DFT results

When C17H12O5 (space group P21) is calculated with r2SCAN+rVV10, the volume is 9.2 Å³ per atom.
We ran DFT (r2SCAN) on PtRuO4 (space group P21/c) and found that its mean Bader basin volume (Pt) is 12.3 Å³, its mean Bader basin volume (Ru) is 10.7 Å³ and its mean Bader basin volume (O) is 10.3 Å³.
When ZrCuGa (space group Imm2) is calculated with DFT (r2SCAN), the field gradient Vzz (Cu) is 2.55 ×10²¹ V/m², the field gradient's asymmetry (Cu) is 0.07, the quadrupole coupling size (Cu) is 13.6 MHz, the highest NQR line (Cu) is 6.80 MHz, the field gradient Vzz (Ga) is 7.81 ×10²¹ V/m² and the field gradient's asymmetry (Ga) is 0.05.
We ran DFT (r2SCAN) on LiSr2TaN3F (space group Pbca) and found that its mean Bader basin volume (Li) is 3.1 Å³, its mean Bader basin volume (Sr) is 17.2 Å³, its mean Bader basin volume (Ta) is 12.5 Å³, its mean Bader basin volume (N) is 18.6 Å³ and its mean Bader basin volume (F) is 14.3 Å³.
When MnCO3 (space group P2/c) is calculated with r2SCAN+U, the mean Bader basin volume (Mn) is 10.5 Å³, the mean Bader basin volume (C) is 3.0 Å³ and the mean Bader basin volume (O) is 13.3 Å³.
We ran DFT (r2SCAN) on MgRhCu2 (space group F-43m) and found that its permittivity at 633 nm (ε1) is -7.7 and its permittivity at 633 nm (ε2) is 16.
When glaserite-type Rb3NaRu2O8 is calculated with r2SCAN shifted to the HSE06 gap, the calculated onset above band gap is 0.05 eV, the onset of direct absorption at 10 per μm is 2.82 eV, the direct absorption at 589 nm is 0.00 per μm and the efficiency of an ideal solar cell 0.5 μm thick by direct absorption is 7.7 %.
We ran r2SCAN+rVV10 on Rb2KErCl6 (space group P21/c) (remark: 4f levels left out) and found that its energy above hull is 7 meV/atom and its density is 3.12 g/cm³.